Task: estimate the optPBE-vdW result for Ga1 Mn4 Os1 in No. 12 (remark: doubtful: it includes the strain energy of another functional's geometry).
Answer: ΔEf 0.0 eV per atom

Task: estimate the evGW0@r2SCAN result for Ag1 In1 Te2 in No. 33.
Answer: median energy of optical excitations 4.056 eV